crystal & functional & remark & energy required to break the bond at T = 0 K [eV] \\
\hline
gas-phase dissociation ZnMePh → ZnPh + CH3 & r2SCAN-D4//ωB97X-D3(BJ) & not checked against measurements & 2.93 \\
the gas-phase dissociation HfCl3(OtBu) → HfCl2(OtBu) + Cl & B2GP-PLYP-D3(BJ)//ωB97X-D3(BJ) & not checked against measurements & 5.35 \\
LaCl$_2$ + SiH$_3$ dissociation channel of the isolated La(SiH$_3$)Cl$_2$ molecule & ωB97M-V//ωB97X-D3(BJ) & not checked against measurements & 2.45 \\
the gas-phase dissociation ReO3H → ReO2H + O & r2SCAN-D4//ωB97X-D3(BJ) & not checked against measurements; a ground state's spin is unsure & 6.98 \\